DFT results

formula & space group & system & functional & remark & E(pair) − E(isolated defects) [eV] \\
\hline
BiMg$_{7}$Te$_{8}$ & Cm & two solute atoms near each other & r2SCAN meta-GGA & doubtful: the cell's symmetry or starting geometry may have kept it from a lower structure & -1.433 \\
Mn7VB8 & P-1 & middle pair & r2SCAN+rVV10 & doubtful: it includes the strain energy of another functional's geometry & 0.015 \\
Ag$_{2}$BC$_{11}$F$_{10}$ & Cm & far configuration & MACE-MPA-0+D3(BJ) (machine-learned potential) & - & 0.060 \\
Au8Cu7Mo & Cmmm & far pair & r2SCAN+SOC & doubtful: it includes the strain energy of another functional's geometry & -0.154 \\
Bi$_{2}$LaBa$_{7}$Se$_{4}$ & P1 & far configuration & r2SCAN+SOC & doubtful: it includes the strain energy of another functional's geometry & -0.102 \\
V$_{2}$Ta$_{16}$N$_{9}$ & C2/m & two solute atoms near each other & optB88-vdW & doubtful: it includes the strain energy of another functional's geometry & 0.017 \\
Al$_{6}$Ga$_{12}$O$_{2}$N$_{13}$As$_{3}$ & P3 & far configuration & DFT-LDA & doubtful: it includes the strain energy of another functional's geometry & -1.929 \\
Y$_{8}$SbB$_{18}$ & R3m & middle dopant pair & DFT (PBEsol) & doubtful & 0.613 \\